First-principles data

Compound, Symmetry, Case, Functional, Remark, Formation energy [eV/atom]
Ti₃Mo₃C₂N₄, "P3̄m1, #164", -, DFT (LDA), doubtful: it includes the strain energy of another functional's geometry, -0.87
Co₂PI, "P6̄m2, #187", -, PET-OMat-S (machine-learned potential), -, 0.00
BaPd₂P₂, "I4/mmm, #139", initial symmetry I4/mmm, DFT-PBEsol, -, -0.82
MnW2Si, Fm-3m, -, MACE-MPA-0 (machine-learned potential), not the ground state, 0.09